GGA-PBEsol run on (100)-oriented orthorhombic ZrNi₅B₂ surface (Immm, #71), 5.1 Å film finished: average DOS within approximately ±0.2 eV of the Fermi level = 0.645 states/eV per atom
GGA-PBEsol run on orthorhombic Cs₂As₂P (Fmmm, #69) finished: atomic volume = 38 Å^3/atom
HSE06 run on Hf2ZrNbN4 (Pmm2), neutral Nb vacancy, 32-atom cell, from the pure elements (remark: doubtful: it includes the strain energy of another functional's geometry) finished: E_form = 0.8 eV
optB88-vdW run on orthorhombic Ba₂Zn₄Ga₃Ge (C222, #21), point defect Hg_Ga (5-fold site), 1 in 9 finished: average DOS within approximately ±0.4 eV of the Fermi level = 0.449 states/eV per atom
HSE06 run on (101̄0)-oriented trigonal La₂PdAl₆ surface (P3̄m1, #164), 5.2 Å film (remark: doubtful) finished: work function Φ = 2.6 eV
r²SCAN run on monoclinic La₂Ni₃Ga₂ (P2₁/m, #11) finished: unit cell dimension a = 4.101 Å, b-axis lattice constant = 7.042 Å, length of lattice vector c = 9.228 Å
r²SCAN run on tetragonal Zr₂PdAl (P4/mmm, #123), point defect Ta_Zr, 1 in 16 finished: substitutional energy = 0.7 eV
PET-OMAD-S (machine-learned potential) run on monoclinic Al₃In₂GaN₂As₄ (Cm, #8) finished: speed of sound (shear waves, polycrystal) = 2.314 km s⁻¹, θ_D^el = 286.0 K